DFT results

compound	symmetry	case	method	length of lattice vector a [Å]	c-axis length [Å]	mass density [g cm⁻³]	mean nearest-neighbour (NN) spacing [Å]	shortest bond length from Se to its first coordination sphere [Å]	largest Se–ligand distance in the first coordination shell [Å]
MgZn6Se7	R3m	+1.6% biaxial strain in the (0001) plane	DFT-PBE	4.145	69.40	4.676	2.494	2.483	2.601